Calculations on the etch step (*Si)(*SiH)2SiH + H(g) → (*SiH)2SiH2 + *Si• (H• breaking the Si-Si back bond) on (110) surface of silicon with every outermost atom terminated by a single hydrogen atom (A_cell = 1.25 nm²) with r²SCAN+rVV10 yield a zero-point correction to the reaction energy (from the separated reactants to the product) of 0.19 eV.